First-principles data

NaNiTiF$_{7}$ in Imma, #74, element: Na; r2SCAN; energy above the convex hull with all sodium removed 56 meV atom⁻¹
NaMgMn(PO$_{4}$)$_{2}$ in Cm, #8, element: Na; r2SCAN+U; energy above the convex hull with all sodium removed 24 meV atom⁻¹